{"formula": "Nb₂Mn₃Pt", "sg": "R3̄m, No. 166", "case": "Ni at the Pt position (Ni(Pt)), substitution level 1/4", "xc": "r²SCAN+rVV10", "density of states within about 0.4 eV of the Fermi level [states/eV per atom]": 0.927}
{"formula": "Ga₆PAs₂Sb₃", "sg": "Cm, No. 8", "case": "neutral P-on-Sb antisite (P(Sb)) (site 1 of 3), 36-atom simulation cell", "xc": "r2SCAN", "mean outward shift of the defect site's first shell of neighbours [Å]": -0.192, "largest shift of a host atom [Å]": 0.201}
{"formula": "ordered ZnS₀.₁₂₅Se₀.₈₇₅", "sg": "Cm, No. 8", "case": "neutral Se vacancy (V(Se)) (site 3 of 5), 32-atom simulation cell", "xc": "r2SCAN", "mean outward shift of the defect site's first shell of neighbours [Å]": -0.268, "largest shift of a host atom [Å]": 0.818}
{"formula": "BeCd₂Hg₂S₅", "sg": "P1, No. 1", "xc": "SevenNet-0 (machine-learned potential)", "volume [Å³ per atom]": 23.5}
{"formula": "ordered Ba₀.₅Sr₁.₅GeAs₂", "sg": "P2₁, No. 4", "xc": "PET-OMAD-S (machine-learned potential)", "bulk modulus [GPa]": 38}
{"formula": "LaY₅Al₄", "sg": "P4/mmm, No. 123", "case": "neutral Al vacancy (V(Al)) (site 1 of 2), 40-atom simulation cell", "xc": "HSE06", "density of states within about 0.4 eV of the Fermi level [states/eV per atom]": 0.554}
{"formula": "Pu₂Pt(001) surface", "sg": "Pnma, No. 62", "case": "9.2 Å thick film", "xc": "optPBE-vdW", "remark": "doubtful: it includes the strain energy of another functional's geometry", "surface energy [J/m²]": 1.15}
{"formula": "wakefieldite (yttrium orthovanadate)", "case": "Pt at the Y position (Pt(Y)), substitution level 1/6", "observed": "undoped YVO4 (I41/amd): optical gap = 4.0 eV (absorption edge, approximate)", "xc": "DD-RSH-CAM", "theoretical widest gap near the Fermi level [eV]": 4.072, "theoretical gap between filled and empty levels [eV]": 4.072, "net spin moment of the cell [μB]": 1, "largest spin moment on one atom [μB]": 0.571}
{"formula": "SrPtO₃(110) surface", "sg": "Cmcm, No. 63", "case": "9.2 Å thick film", "xc": "HSE06", "theoretical smallest direct gap [eV]": 1.737}
{"formula": "ordered Zr₀.₅Ti₀.₅NiGe", "sg": "P4̄m2, No. 115", "xc": "r2SCAN", "shear modulus (Hill average) [GPa]": 90.04, "Young's modulus (Hill average) [GPa]": 225.8, "energy of mixing from TiNiGe and ZrNiGe in the F-43m structure [meV/atom]": 20.88, "Poisson's ratio (Hill average)": 0.254, "longitudinal speed of sound in a polycrystal [km/s]": 6.231, "transverse speed of sound in a polycrystal [km/s]": 3.577}
{"formula": "FeNiPt₅", "sg": "Imm2, No. 44", "xc": "SevenNet-0 (machine-learned potential)", "bulk modulus [GPa]": 219}
{"formula": "In₂Al₄P₅As", "sg": "P3m1, No. 156", "case": "neutral Al vacancy (V(Al)) (site 3 of 4), 48-atom simulation cell", "xc": "HSE06", "remark": "doubtful: the moment doesn't fit the electron count, so bands are partly filled on this k-mesh", "theoretical widest gap near the Fermi level [eV]": 0.634, "theoretical gap between filled and empty levels [eV]": 0.000, "net spin moment of the cell [μB]": 2, "largest spin moment on one atom [μB]": 0.327}
{"formula": "Mg₃Pt₂PdGa₃(101̄0) surface", "sg": "P6̄2m, No. 189", "case": "18.1 Å thick film", "xc": "HSE06", "theoretical band gap [eV]": 0.00}
{"formula": "cotunnite hafnium oxide", "case": "Sn at the Hf position (Sn(Hf)), substitution level 1/8", "xc": "PBEsol", "substitution energy [eV]": 6.10}
{"formula": "BaTlSb", "sg": "P63mc", "case": "(10-10) surface, 8.4 Å film", "xc": "PBEsol", "electron affinity [eV]": 2.86}
{"formula": "Cu₂SnSSe₂", "sg": "Cmc2₁, No. 36", "xc": "r2SCAN", "formation energy [eV per atom]": -0.35}
{"formula": "Mg₂Pd₉Au", "sg": "P4/mmm, No. 123", "xc": "MS0", "density of states within about 0.4 eV of the Fermi level [states/eV per atom]": 0.837}
{"formula": "Sc4InC2S", "sg": "P-6m2", "xc": "MS-B86bl", "density of states within about 0.4 eV of the Fermi level [states/eV per atom]": 0.291}
{"formula": "ordered Rb₀.₅Na₀.₅HgBr₃(112̄0) surface", "sg": "R3̄, No. 148", "case": "10.7 Å thick film", "xc": "PBEsol", "remark": "doubtful: the cells may differ in a second way, such as a distortion that only some of them made, so their differences needn't come from the stated change", "ionization potential [eV]": 6.72}
{"formula": "AgMnBr3", "sg": "C2/m", "case": "(110) surface, 11.5 Å film", "xc": "PBEsol+DMFT", "largest lasting moment of a d shell in the paramagnet [μB]": 4.881, "largest instantaneous moment of a d shell [μB]": 4.893}
{"formula": "Hf₆VAs₂", "sg": "P31m, No. 157", "case": "Nb at the Hf position (Nb(Hf)) (12-fold site), substitution level 1/18", "xc": "PBEsol", "substitution energy [eV]": 0.01}
{"formula": "Y₂CuTe", "sg": "P2₁/m, No. 11", "case": "Co at the Cu position (Co(Cu)), substitution level 1/8", "xc": "HSE06", "density of states within about 0.4 eV of the Fermi level [states/eV per atom]": 0.490}
{"formula": "antifluorite Li2S", "sg": "Fm-3m", "case": "(110) surface, 8.0 Å film", "xc": "PBEsol", "mean distance to the nearest neighbour [Å]": 2.389, "distance between the film's outermost nuclei [Å]": 5.894, "shortest distance between two atoms [Å]": 2.371}
{"formula": "ordered BeZn₂Te₀.₅Se₂.₅", "sg": "Cm, No. 8", "xc": "PBEsol", "remark": "doubtful", "static dielectric constant": 9.9}
{"formula": "YCo2Ge2", "sg": "Cmme", "case": "Al substituting for Co (5-fold site), 1 in 12", "xc": "r2SCAN", "density of states within about 0.4 eV of the Fermi level [states/eV per atom]": 0.603}
{"formula": "Ba₂CaPt₇B₂", "sg": "C2/m, No. 12", "case": "neutral Pt vacancy (V(Pt)) (12-fold site), 36-atom cell, μi = μi(pure element)", "xc": "r2SCAN", "formation energy [eV]": 1.68}
{"formula": "Cs₂LiMnO₄", "sg": "Cmc2₁, No. 36", "case": "Fe at the Mn position (Fe(Mn)), substitution level 1/4", "xc": "HISS", "theoretical widest gap near the Fermi level [eV]": 3.150, "theoretical gap between filled and empty levels [eV]": 3.150, "net spin moment of the cell [μB]": 9, "largest spin moment on one atom [μB]": 2.431}
{"formula": "Ta₂Ru₃In", "sg": "P4/mmm, No. 123", "case": "neutral In vacancy (V(In)), 24-atom simulation cell", "xc": "r2SCAN", "mean outward shift of the defect site's first shell of neighbours [Å]": -0.004, "largest shift of a host atom [Å]": 0.088}
{"formula": "scandium tantalate(100) surface", "sg": "Pmn2₁, No. 31", "case": "3.9 Å thick film", "xc": "rMS-RPBEl", "ionization potential [eV]": 7.51}
{"formula": "La₆CN₂", "sg": "P1̄, No. 2", "xc": "MACE-MPA-0 (machine-learned potential)", "remark": "doubtful", "formation energy [eV per atom]": -0.70}
{"formula": "CaMn₄Ge₆", "sg": "I4̄2m, No. 121", "xc": "PBEsol", "lattice constant a [Å]": 6.325, "lattice constant c [Å]": 8.705, "density [g/cm³]": 6.632, "mean distance to the nearest neighbour [Å]": 2.418, "shortest distance between two atoms [Å]": 2.323}
{"formula": "Sc₃Cu₂Zn", "sg": "P3̄m1, No. 164", "case": "neutral Cu vacancy (V(Cu)) (site 3 of 3), 36-atom cell, μi = μi(pure element)", "xc": "SevenNet-0 (machine-learned potential)", "formation energy [eV]": 1.03}